Task: estimate the r2SCAN result for YScCuZn in No. 216.
Answer: reflectivity for light of wavelength 450 nm 29 %, reflectivity for light of wavelength 550 nm 43 %, reflectivity for light of wavelength 633 nm 51 % and reflectivity for light of wavelength 650 nm 52 %

Q: What does r2SCAN give for SrSi in No. 62?
A: The reflectivity for light of wavelength 450 nm is 37 %, the reflectivity for light of wavelength 550 nm is 42 %, the reflectivity for light of wavelength 633 nm is 43 % and the reflectivity for light of wavelength 650 nm is 41 %.

Task: estimate the r2SCAN result for BaAu2Ge2 in No. 129.
Answer: reflectivity for light of wavelength 450 nm 46 %, reflectivity for light of wavelength 550 nm 50 %, reflectivity for light of wavelength 633 nm 53 % and reflectivity for light of wavelength 650 nm 55 %

Task: estimate the r2SCAN result for Pd8Zn3P2 in No. 65.
Answer: reflectivity for light of wavelength 450 nm 47 %, reflectivity for light of wavelength 550 nm 56 %, reflectivity for light of wavelength 633 nm 61 % and reflectivity for light of wavelength 650 nm 61 %

Task: estimate the r2SCAN result for inverse Heusler Fe2CoGa.
Answer: reflectivity for light of wavelength 450 nm 55 %, reflectivity for light of wavelength 550 nm 61 %, reflectivity for light of wavelength 633 nm 59 % and reflectivity for light of wavelength 650 nm 59 %

Task: estimate the r2SCAN result for NdPdGe2 in No. 63.
Answer: reflectivity for light of wavelength 450 nm 49 %, reflectivity for light of wavelength 550 nm 52 %, reflectivity for light of wavelength 633 nm 53 % and reflectivity for light of wavelength 650 nm 53 %

Q: What does r2SCAN give for Sc3RhZn2 in Cmmm?
A: The reflectivity for light of wavelength 450 nm is 43 %, the reflectivity for light of wavelength 550 nm is 46 %, the reflectivity for light of wavelength 633 nm is 49 % and the reflectivity for light of wavelength 650 nm is 49 %.

Task: estimate the r2SCAN result for Ir2SnSi2 in I4/mmm.
Answer: reflectivity for light of wavelength 450 nm 45 %, reflectivity for light of wavelength 550 nm 51 %, reflectivity for light of wavelength 633 nm 53 % and reflectivity for light of wavelength 650 nm 53 %

Q: What does r2SCAN give for Hf3Pd4Ge2Si2 in No. 71?
A: The reflectivity for light of wavelength 450 nm is 50 %, the reflectivity for light of wavelength 550 nm is 47 %, the reflectivity for light of wavelength 633 nm is 50 % and the reflectivity for light of wavelength 650 nm is 50 %.

Task: estimate the r2SCAN result for Ir5In6 in Immm.
Answer: reflectivity for light of wavelength 450 nm 44 %, reflectivity for light of wavelength 550 nm 47 %, reflectivity for light of wavelength 633 nm 55 % and reflectivity for light of wavelength 650 nm 58 %

Q: What does r2SCAN give for VNi6Cu2 in No. 189?
A: The reflectivity for light of wavelength 450 nm is 64 %, the reflectivity for light of wavelength 550 nm is 65 %, the reflectivity for light of wavelength 633 nm is 64 % and the reflectivity for light of wavelength 650 nm is 65 %.

Task: estimate the r2SCAN result for Sc4Ru2CuSn in No. 166.
Answer: reflectivity for light of wavelength 450 nm 44 %, reflectivity for light of wavelength 550 nm 43 %, reflectivity for light of wavelength 633 nm 43 % and reflectivity for light of wavelength 650 nm 42 %

Task: estimate the r2SCAN result for Hf3Ni2Cu in No. 65.
Answer: reflectivity for light of wavelength 450 nm 45 %, reflectivity for light of wavelength 550 nm 43 %, reflectivity for light of wavelength 633 nm 47 % and reflectivity for light of wavelength 650 nm 49 %

Q: What does r2SCAN give for YPdSn in No. 189?
A: The reflectivity for light of wavelength 450 nm is 44 %, the reflectivity for light of wavelength 550 nm is 42 %, the reflectivity for light of wavelength 633 nm is 43 % and the reflectivity for light of wavelength 650 nm is 43 %.

Task: estimate the r2SCAN result for Sr2LaAu2 in No. 127.
Answer: reflectivity for light of wavelength 450 nm 58 %, reflectivity for light of wavelength 550 nm 60 %, reflectivity for light of wavelength 633 nm 60 % and reflectivity for light of wavelength 650 nm 60 %

Task: estimate the r2SCAN result for MoCrCoIr in No. 47.
Answer: reflectivity for light of wavelength 450 nm 66 %, reflectivity for light of wavelength 550 nm 66 %, reflectivity for light of wavelength 633 nm 64 % and reflectivity for light of wavelength 650 nm 64 %

Task: estimate the r2SCAN result for CaNi2Zn4 in No. 139.
Answer: reflectivity for light of wavelength 450 nm 47 %, reflectivity for light of wavelength 550 nm 44 %, reflectivity for light of wavelength 633 nm 51 % and reflectivity for light of wavelength 650 nm 51 %

Task: estimate the r2SCAN result for Ti2Zn2Al7 in No. 12.
Answer: reflectivity for light of wavelength 450 nm 55 %, reflectivity for light of wavelength 550 nm 56 %, reflectivity for light of wavelength 633 nm 58 % and reflectivity for light of wavelength 650 nm 58 %

Q: What does r2SCAN+rVV10 give for NiTe in R-3m?
A: The reflectivity for light of wavelength 450 nm is 45 %, the reflectivity for light of wavelength 550 nm is 61 %, the reflectivity for light of wavelength 633 nm is 68 % and the reflectivity for light of wavelength 650 nm is 66 %.

Q: What does r2SCAN give for Sc3Pd in Pnma?
A: The reflectivity for light of wavelength 450 nm is 46 %, the reflectivity for light of wavelength 550 nm is 54 %, the reflectivity for light of wavelength 633 nm is 56 % and the reflectivity for light of wavelength 650 nm is 57 %.

Q: What does r2SCAN give for MgRuRhSn in No. 216?
A: The reflectivity for light of wavelength 450 nm is 43 %, the reflectivity for light of wavelength 550 nm is 47 %, the reflectivity for light of wavelength 633 nm is 48 % and the reflectivity for light of wavelength 650 nm is 48 %.

Q: What does r2SCAN+rVV10 give for SrZrAs2 in No. 160?
A: The reflectivity for light of wavelength 450 nm is 30 %, the reflectivity for light of wavelength 550 nm is 28 %, the reflectivity for light of wavelength 633 nm is 39 % and the reflectivity for light of wavelength 650 nm is 42 %.

Task: estimate the r2SCAN result for MnRhZn6 in No. 187.
Answer: reflectivity for light of wavelength 450 nm 51 %, reflectivity for light of wavelength 550 nm 49 %, reflectivity for light of wavelength 633 nm 51 % and reflectivity for light of wavelength 650 nm 51 %

Task: estimate the r2SCAN result for SrCa2Ag6 in No. 191.
Answer: reflectivity for light of wavelength 450 nm 70 %, reflectivity for light of wavelength 550 nm 69 %, reflectivity for light of wavelength 633 nm 68 % and reflectivity for light of wavelength 650 nm 68 %

Q: What does r2SCAN give for Mg8Au2Ga in No. 12?
A: The reflectivity for light of wavelength 450 nm is 74 %, the reflectivity for light of wavelength 550 nm is 76 %, the reflectivity for light of wavelength 633 nm is 78 % and the reflectivity for light of wavelength 650 nm is 78 %.

Q: What does r2SCAN give for Zr3Nb2Ga3 in No. 193?
A: The reflectivity for light of wavelength 450 nm is 49 %, the reflectivity for light of wavelength 550 nm is 56 %, the reflectivity for light of wavelength 633 nm is 56 % and the reflectivity for light of wavelength 650 nm is 56 %.

Q: What does r2SCAN give for CaZn2GaGe in No. 44?
A: The reflectivity for light of wavelength 450 nm is 60 %, the reflectivity for light of wavelength 550 nm is 53 %, the reflectivity for light of wavelength 633 nm is 49 % and the reflectivity for light of wavelength 650 nm is 49 %.

Q: What does r2SCAN give for CaLaCuSn in F-43m?
A: The reflectivity for light of wavelength 450 nm is 60 %, the reflectivity for light of wavelength 550 nm is 55 %, the reflectivity for light of wavelength 633 nm is 46 % and the reflectivity for light of wavelength 650 nm is 44 %.

Q: What does r2SCAN give for Y4Pd5Pt in No. 12?
A: The reflectivity for light of wavelength 450 nm is 46 %, the reflectivity for light of wavelength 550 nm is 46 %, the reflectivity for light of wavelength 633 nm is 53 % and the reflectivity for light of wavelength 650 nm is 54 %.

Task: estimate the r2SCAN+rVV10 result for Zr3Te2 in No. 139.
Answer: reflectivity for light of wavelength 450 nm 43 %, reflectivity for light of wavelength 550 nm 40 %, reflectivity for light of wavelength 633 nm 36 % and reflectivity for light of wavelength 650 nm 35 %

Task: estimate the r2SCAN result for NiPdGa2 in No. 4.
Answer: reflectivity for light of wavelength 450 nm 53 %, reflectivity for light of wavelength 550 nm 57 %, reflectivity for light of wavelength 633 nm 59 % and reflectivity for light of wavelength 650 nm 59 %

Q: What does r2SCAN give for Y2Ir4CuP3 in No. 115?
A: The reflectivity for light of wavelength 450 nm is 49 %, the reflectivity for light of wavelength 550 nm is 49 %, the reflectivity for light of wavelength 633 nm is 47 % and the reflectivity for light of wavelength 650 nm is 47 %.